Calculated properties

Bi$_{3}$ScO$_{6}$ (Ia$\bar{3}$); DFT-r2SCAN; net spin moment 0.00 μ_B/atom